## GeHMe2(N1CCC1), 110 °C
B3LYP-D3(BJ) saddle energies with OrbMol vibrations in transition-state theory and a hole-coating simulation results
log10 of the exposure required to coat the hole, in Pa·s: 2.45

## SiHMe2(OiPr), 210 °C
B3LYP-D3(BJ) saddle energies with OrbMol vibrations in transition-state theory and a hole-coating simulation results
log10 of the exposure required to coat the hole, in Pa·s: 11.1
log10 of the coated area fraction on the slower surface: -4.29

## SiH2Cl(SMe), 300 °C
B3LYP-D3(BJ) saddle energies with OrbMol vibrations in transition-state theory and a hole-coating simulation results
log10 of the exposure required to coat the hole, in Pa·s: 3.05

## SnMe(NMe2)2(N1CCC1), 200 °C
B3LYP-D3(BJ) saddle energies with OrbMol vibrations in transition-state theory and a hole-coating simulation results
log10 of the exposure required to coat the hole, in Pa·s: 1.53
log10 of the coated area fraction on the slower surface: -3.67

## SiH3(NHMe), 300 °C
B3LYP-D3(BJ) saddle energies with OrbMol vibrations in transition-state theory and a hole-coating simulation results
log10 of the exposure required to coat the hole, in Pa·s: 4.93